First-principles data

HSE06 predicts that LiPaS3 (C2/m) has a calculated band gap of 2.86 eV. r2SCAN+rVV10 predicts that triclinic RuW₂Te₄ (No. 1) has a distance to the next valence band of 0.07 eV. r2SCAN shifted to the HSE06 gap predicts that CsPdF3 (Pm-3m) has a refractive index at long wavelengths of 1.90, an electronic permittivity of 3.62, a refractive index at 589 nm of 2.00, a Abbe number of 11, an onset of direct absorption at 1 per μm of 4.04 eV and a calculated onset above band gap of 0.41 eV. HSE06 predicts that rhombohedral Rb₄ScPu₃S₈ (No. 166) has a calculated band gap of 2.15 eV.